DFT results

Task: estimate the PBEsol result for Al at the Ga position (Al_Ga) (site 1 of 3) in Ga4AuPt3Sr2 in No. 21 (1 in 12).
Answer: substitution energy E_sub -0.24 eV

Q: What does r2SCAN give for W substituting for Ti in tetragonal SrTiO3 in I4/mcm (1 in 8) (remark: doubtful)?
A: The substitution energy E_sub is 3.82 eV.

Q: What does HSE06+D3(BJ) give for Bi at the Se position (Bi_Se) (site 2 of 6) in AlIn3Se6 in No. 8 (1 in 18) (remark: doubtful: it includes the strain energy of another functional's geometry)?
A: The substitution energy E_sub is 1.84 eV.

Task: estimate the PET-OMAD-S (machine-learned potential) result for Hf at the Ti position (Hf_Ti) in Co3Ru3WTi in No. 115 (1 in 4).
Answer: substitution energy E_sub 0.15 eV

Task: estimate the HSE06 result for vanadium at the Ta position (site 1 of 2) in Ta3HfC4 in No. 139 (1 in 12) (remark: doubtful: it includes the strain energy of another functional's geometry).
Answer: substitution energy E_sub 0.90 eV

Task: estimate the OFR2 result for La at the Ba position (La_Ba) in Pd4ScBa2Sb3 in No. 21 (1 in 6) (remark: doubtful: it includes the strain energy of another functional's geometry).
Answer: substitution energy E_sub -0.52 eV

Q: What does PBEsol give for Ge at the Sb position (Ge_Sb) (site 4 of 4) in In4CdSb4S in No. 8 (1 in 12)?
A: The substitution energy E_sub is 0.90 eV.

Task: estimate the r2SCAN result for Ag substituting for In in ZrZnInAl in Pmmm (1 in 8).
Answer: substitution energy E_sub 0.03 eV

Q: What does AM05 give for Cs at the K position (Cs_K) (site 2 of 3) in Cu2NaK3P2 in No. 6 (1 in 12) (remark: doubtful: it includes the strain energy of another functional's geometry)?
A: The substitution energy E_sub is 0.26 eV.

Q: What does LDA give for Bi at the Te position (Bi_Te) in Ga2SeTe2 in No. 8 (1 in 14) (remark: doubtful: it includes the strain energy of another functional's geometry)?
A: The substitution energy E_sub is 1.13 eV.

Task: estimate the SCAN+rVV10 result for Mo at the Pt position (Mo_Pt) (site 3 of 3) in platinum(II) sulfide in No. 84 (1 in 16) (remark: doubtful: it includes the strain energy of another functional's geometry).
Answer: substitution energy E_sub 1.40 eV

Q: What does HSE06 give for Te at the Sb position (Te_Sb) (site 2 of 2) in trizinc diantimonide in No. 2 (1 in 12) (remark: doubtful: it includes the strain energy of another functional's geometry)?
A: The substitution energy E_sub is 0.35 eV.